otherwise H-terminated Si(110), band of the antisymmetric deformation of SiH3 bonded to Si (2 modes per cell) at the reacting site after the step SiH4(g) → SiH3* + H* (at two bonded surface atoms (bare Si and bare Si)), lateral cell size 1.3 nm²
functional: GGA-PBEsol
remark: not checked against measurements; the product may have lower forms; rough, from few k-points
infrared intensity (per cell, summed over both in-plane directions): 150 km/mol

OH-terminated α-cristobalite SiO2(101) with 4.9 single Si-OH groups per nm², band of the C-C stretch of CH bonded to two C and Hf (mixed with the bend of CH bonded to two C and Hf; the highest in wavenumber of 3 such; 2 modes per cell) at the reacting site after the step O-H* + Hf(MeCp)2Me(OMe) → O-Hf(MeCp)2(OMe)* + CH4, lateral cell size 1.6 nm²
functional: GGA-PBEsol
remark: not checked against measurements; the product may have lower forms
infrared intensity (per cell, field normal to the surface): 1.4 km/mol